HSE06 on r2SCAN geometries predicts that an O atom (bonded to 1 In and 3 Ga; 3.46 Å from the defect) at an O vacancy (charge +2; the missing O was bonded to 1 In and 2 Ga; nearest metals Ga at 2.6 Å, In at 2.6 Å, Ga at 2.8 Å, Ga at 3.0 Å and Ga at 3.2 Å) in non-crystalline In–Ga–Zn oxide with [In]:[Ga]:[Zn] = 1:4:1 (remark: such values missed their lab check; a learned potential made the glass; the sign means little, as η is near 1) has a nuclear quadrupole coupling constant C_Q of ¹⁷O of 3.49 MHz. LAK on r2SCAN geometries gives an O atom (of a hydroxyl; neighbours Ga at 1.94 Å (which has 4 O), Zn at 2.11 Å (4 O), Zn at 2.14 Å (4 O); H at 0.974 Å; 0.97 Å from the defect) at interstitial H (charge +1; as a hydroxyl; nearest metals Ga at 2.4 Å, Zn at 2.5 Å, Zn at 2.6 Å, Ga at 2.8 Å and Ga at 3.1 Å) in amorphous gallium zinc oxide with an atomic Ga:Zn ratio of 2:1 (remark: such values missed their lab check; a learned potential made the glass) a nuclear quadrupole coupling constant C_Q of ¹⁷O of -5.59 MHz and an EFG asymmetry parameter η of 0.44.